Al(C2H5)2(dmap) adsorbed on Al-terminated θ-CuAl2(001) (dmap: 1-dimethylamino-2-propoxide) was studied in rev-vdW-DF2, where its shortest bond from adsorbate Al to surface Al equals 2.80 Å, its shortest bond from adsorbate O to surface Al equals 1.90 Å, its shortest bond from adsorbate N to surface Al equals 2.23 Å, its longest Al-C bond length within the adsorbate equals 2.01 Å, its longest C-C bond length within the adsorbate equals 1.54 Å and its Al-O bond length within the adsorbate equals 1.90 Å. Within DFT-HSE06, lithium incorporated on the gallium sublattice (Li_Ga) in wurtzite gallium nitride (charge +1, spin 3/2, about Cs symmetry, nucleus: Ga with 4 N at 1.93 to 1.95 Å, 1.95 Å from the atom with the most spin) (remark: a lower, rearranged state exists; the ground state is unsure; the isotropic part lacks core polarization) is found to have an isotropic ⁶⁹Ga hyperfine coupling a of -31.7 MHz and an axial ⁶⁹Ga hyperfine coupling b (A∥ = a + 2b) of 0.37 MHz. Within r²SCAN+rVV10, the etch step (*N)3Si(NH2) + H2O(g) → (*N)3Si(OH) + NH3(g) (H2O replacing NH2) on amorphous Si3N4 with 4.3 NH2 and 4.3 NH per nm² (at the Si that starts bonded to N at 1.73, N at 1.73, N at 1.79 and N at 1.79 Å, whose 1.73 Å bond breaks, 1.16 nm² cell) (remark: not checked against measurements; its edge-sharing tetrahedra may be unusually reactive; one patch of a glass that a learned potential made; one site of one small amorphous model; the surface is metastable, as it has a lower form) is found to have a reaction energy (from the separated reactants to the separated products) of -0.56 eV, a reaction energy (from the separated reactants to the adsorbed products, before desorption) of -0.90 eV and a desorption energy of the gaseous product of 0.34 eV. Within HSE06 on r²SCAN geometries, a Ga atom (bonded to 5 O at 1.91 to 1.98 Å) in melt-quenched amorphous InGaZnO₄ (quench rate 3 K/ps) (defect-free, melt-quenched sample 4) (remark: such values missed their lab check; a learned potential made the glass; the sign means little, as η is near 1) is found to have a quadrupole coupling C_Q of ⁷¹Ga of 10.3 MHz. the bcc W(110) / CsCl-type RuAl(110) junction (listed from the bottom up, matched at 11:6 surface cells, strained by up to 0.9%, each crystal's close-packed rows turned from the last one's by 9°) was studied in PBEsol + Landauer transport (remark: the same calculation in r2SCAN missed its lab check on sharp joins of pure metals; an idealized interface), where its specific resistance equals 1.44 fΩ m², its mean electron reflection probability (incident from the lower W) equals 52.9 %, its mean electron reflection probability (incident from the upper RuAl) equals 68.9 % and its Landauer conductance per area equals 0.4235 ×10¹⁵ S/m². hafnium diantimonide (space group P4/nmm, tetragonal) (geometry optimized at the r²SCAN level) was studied in DFT-r2SCAN, where its mean Fermi velocity equals 7.35 ×10⁵ m/s. Within rev-vdW-DF2, Cl-doped Rh(111) (one substitutional dopant, site 2.2 Å below the surface) is found to have a height of Cl above the clean surface's top atoms of -1.48 Å, a displacement of Cl from the lattice site of 0.68 Å, a distance from Cl to the nearest Rh of 2.30 Å, a Bader charge of Cl of -0.28 e and a largest displacement of a host atom of 0.17 Å. Within LC-ωPBE-D3(BJ)/SMD//B3LYP-D4 with no outer waters and a literature proton hydration energy, the aqueous equilibrium [LaF4(H2O)3]⁻ ⇌ [LaF4(OH)]²⁻ + 2 H2O + H⁺ (remark: the same calculation in ωB97M-V/SMD missed its lab check; the method's mean absolute error on like measurements is 4.1 log units) is found to have a pKa at 25 °C of 15.0. Within rev-vdW-DF2//r²SCAN+rVV10, CF3C2H4SH adsorbed on amorphous SiO₂ surface with an OH density of 4.1 nm⁻² (A = 1.45 nm² per cell) (remark: not checked against measurements; one patch of a glass that a learned potential made; the slab has a lower form) is found to have a molecular adsorption energy (negative if bound) of -0.69 eV. Pca21-phase HfO₂ doped with 3.12% Al and 3.12% Gd (cation-site basis) and containing 1.56% compensating O vacancies (O-site basis) (no applied stress, one quasirandom Hf₃₀AlGdO₆₃ supercell, single-domain homogeneous reversal by way of the T phase (P4_2/nmc)) was studied in r²SCAN+rVV10 (remark: the tetragonal structure is distorted), where its mean travel of the anions relative to the cations equals 0.522 Å and its effective charge of an anion over its travel equals -1.94 e. Within CCSD(T)//ωB97X-D3(BJ), the ligand-exchange pathway from MoOCl₃ + AlH₃ to MoH(O)Cl₂ + AlH₂Cl in the gas phase (remark: not checked against measurements) is found to have a reaction enthalpy at 298 K of -80.0 kJ/mol. Interstitial As in alpha-Al2O3 (space group R-3c) (charge +3, no free-carrier scattering, 1e20 defects/cm³, averaged over directions) was studied in HSE06 (partly with r²SCAN force constants) + T-matrix and Boltzmann transport (remark: the same calculation in r2SCAN missed its lab check on dopants that give free carriers; the defect's scattering is probably a little low), where its reduction of the lattice thermal conductivity at 300 K equals 34 % and its added thermal resistivity at 300 K equals 14 m K/kW. Within DFT-r2SCAN, an O atom (bonded to 2 In and 1 Ga; 3.51 Å from the defect) at an O vacancy (charge 0; the missing O was bonded to 2 In and 1 Ga; nearest metals Ga at 1.6 Å, In at 1.8 Å, In at 1.9 Å, In at 3.1 Å and Ga at 3.3 Å) in amorphous In-Ga-Zn oxide (In:Ga:Zn = 4:2:3) (remark: such values missed their lab check; a learned potential made the glass) is found to have a quadrupole coupling C_Q of ¹⁷O of 4.91 MHz and a field-gradient asymmetry η of 0.23. Within one-shot HSE06 on r²SCAN+rVV10 orbitals and geometries, a free-standing (100) film of 8 cation layers cut from body-centred tetragonal (P42/mnm) AlN (indexed on a 5.3 × 5.3 × 3.1 Å cell, bare) (remark: this method missed its lab check; the k-mesh can miss a band edge) is found to have an ionisation energy (from the bulk band edge, mean of both faces) of 6.78 eV. gaseous GaH2(OMe) (name: dihydrido(methoxo)gallium) was studied in binary-encounter-Bethe (BEB) theory on Hartree-Fock orbitals with an ωB97M-V threshold (remark: not checked against measurements), where its peak total electron-impact ionization cross section equals 8.34 Å² and its electron energy at the peak of the ionization cross section equals 80 eV. Within DFT-r2SCAN, sodium incorporated on the tantalum sublattice (Na_Ta) in tantalum(V) nitride (space group Cmcm, orthorhombic) (Wyckoff position 4c, coordinated by 6 N at an average distance of 2.08 Å) is found to have a Bader charge of the Na atom (defect charge 0) of 0.84 e and a Bader charge of the Na atom (defect charge -4) of 0.84 e. The etch step (*Ge)3GeH + HF(g) + NH3(g) → (*Ge)3GeF + H2(g) + NH3(g) (HF replacing H, with NH3 as the proton's relay) on Ge(111), with one H on each top Ge atom (1.25 nm² cell) was studied in r²SCAN+rVV10 (remark: its k-points omit Γ, so the gap may be too wide), where its highest occupied level of the slab (before the step, relative to vacuum) equals -4.69 eV, its lowest unoccupied level of the slab (before the step, relative to vacuum) equals -3.20 eV and its highest occupied level of the slab (after the step, with any gaseous product gone, relative to vacuum) equals -4.99 eV. Within DFT-r2SCAN, the C40 VSi2(0001) / 7 atomic planes of Ta-terminated rock-salt TaN(111) / C40 VSi2(0001) junction (films in order from the bottom, supercell of 3/7/3 surface cells, strained ≤ 3.1% to match, close-packed rows of each film at 18° then 18° to those of the film below) (remark: an idealized interface) is found to have a net Bader charge per area of the lower VSi2 of -2.8 e/nm², a net Bader charge per area of the TaN of 5.5 e/nm² and a net Bader charge per area of the upper VSi2 of -2.7 e/nm². The reaction Si(nBu)(OH)3 → C4H11O3Si* + H* (by C-H scission; Si(nBu)(OH)3 = butyltrihydroxysilane) on bare Ru(0001) (1.01 nm² cell, gas at 10 Pa) was studied in transition-state theory on optB88-vdW//r²SCAN+rVV10 (remark: r2SCAN+rVV10 missed its lab check on sticking probabilities; assumes that the H is carried off; crowded by its periodic images; with estimated vibrations), where its log10 of the net rate per site in s⁻¹, ignoring competing reactions (150 °C) equals 4.3, its log10 of the net rate per site in s⁻¹, ignoring competing reactions (250 °C) equals 4.3, its log10 of the net rate per site in s⁻¹, ignoring competing reactions (350 °C) equals 4.0 and its log10 of the net rate per site in s⁻¹, ignoring competing reactions (450 °C) equals 3.5. a freestanding (011)-oriented monoclinic ZrO₂ (P21/c) thin film with a thickness of 8 cation layers (bare slab subjected to a biaxial strain of -3%) was studied in r²SCAN+rVV10 (remark: not checked against measurements), where its mean bond length of O bound to 2 cations (at the surface) equals 1.99 Å, its mean Bader charge of O bound to 2 cations (at the surface) equals -1.24 e, its mean bond length of O bound to 3 cations (at the surface) equals 2.13 Å and its mean Bader charge of O bound to 3 cations (at the surface) equals -1.33 e. a parallel bilayer of PtS2 on GaS in AbbA AbC stacking (anion positions in capital letters, lowest plane first, strained to remove the lattice mismatch) was studied in HSE06-D3(BJ) on r²SCAN+rVV10 geometries (remark: not checked against measurements; sensitive to the layer spacing, which this method didn't relax), where its energy relative to AbbA BcA stacking equals 123.52 meV per unit cell. One CH4 molecule in hydrogenated amorphous silicon carbonitride (SiCN:H) with 21% H (modelled as Si46N32C26H28) was studied in r²SCAN+rVV10 (remark: not checked against measurements; the glass is a bond-switching model; for the intact gas, which may also react with the glass; in some cells counted from a lower form of the glass), where its solution energy at the lowest site (from the free gas, negative if bound, median over 5 cells) equals -0.33 eV and its solution energy at the lowest site with zero-point energy (from the free gas, negative if bound, median over 5 cells) equals -0.28 eV. Within PBEsol on r²SCAN geometries, the mean line of the regular Si atoms 3 to 5.5 Å from the metal in the amorphous SiO2 in a stack of TaN(001)/a-SiO₂/TaN(001) stack with 4.0 extra O atoms per nm² (remark: one small model of the interface; the frozen core made Si's shifts 12% too large in test molecules) is found to have a standard deviation over atoms of the initial-state Si 2p shift of 0.21 eV. An interstitial titanium atom (Tiᵢ) in diamond cubic silicon (lowest-energy configuration for each charge state) was studied in DFT-HSE06, where its relaxation volume (charge 0) equals 5.6 Å³, its slope of the formation energy with tensile biaxial strain in the (001) plane (charge 0) equals -43 meV/%, its slope of the formation energy with tensile strain under uniaxial stress along [110] (charge 0, minimum over orientations) equals -21 meV/% and its slope of the formation energy with tensile strain under uniaxial stress along [110] (charge 0, maximum over orientations) equals -19 meV/%.